Computed values

According to BEEF-vdW, K3NaN4Cl2 in Cm has an average DOS within approximately ±0.2 eV of the Fermi level of 0.570 states/eV per atom.
At the HISS+SOC level, Ru3Ni3Ge2Si in P-62m shows an average DOS within approximately ±0.2 eV of the Fermi level of 0.608 states/eV per atom.
At the r2SCAN level, V7Cr in I4/mmm shows an average DOS within approximately ±0.2 eV of the Fermi level of 1.533 states/eV per atom.
At the HSE06 level, VGa in Cmcm shows an average DOS within approximately ±0.2 eV of the Fermi level of 0.233 states/eV per atom and a mean Fermi velocity ⟨v_F⟩ of 4.477 10⁵ m/s.